{"formula": "rhombohedral dilead trioxide (Pb2O3)", "sg": "R-3, No. 148", "case": "Ge_Pb defect (6-fold site), substitution level 1/16", "xc": "PET-OMat-S (machine-learned potential)", "energy of substitution [eV]": -2.1}
{"formula": "tetragonal Al5P4Sb(1 0 0) surface", "sg": "I-4, No. 82", "case": "t_film = 13.3 Å", "xc": "BLYP+D3", "EA [eV]": 3.8}
{"formula": "Ga6AlP5As2", "sg": "Cm", "case": "neutral P vacancy (site 5 of 5), 42-atom cell", "xc": "DFT (LDA)", "remark": "doubtful", "total spin magnetic moment of the cell [Bohr magnetons]": 0.185, "maximum local spin moment [Bohr magnetons]": 0.042}
{"formula": "tetragonal ZrOTe", "sg": "P4/nmm, No. 129", "case": "ultrathin sheet, 1 layer thick", "xc": "HSE06+BSE", "ground-state direct-exciton binding energy [eV]": 0.410}